According to DFT-PBEsol, SrZrO3 with the perovskite structure (+2% biaxial strain in the (110) film plane, Pnma symmetry, pseudocubic axes a ≤ b, one domain, cell shape and volume fixed, 0 K) (remark: not checked against measurements) has a lowest principal static permittivity of 36.6, a middle principal static permittivity of 39.4 and a highest principal static permittivity of 61.9. According to CCSD(T)//ωB97X-D3(BJ), dissociative ionization of gaseous SnBr2 into SnBr + Br⁺ + 2 e⁻ by electron impact (remark: not checked against measurements) has a thermochemical threshold energy at 0 K of 14.97 eV.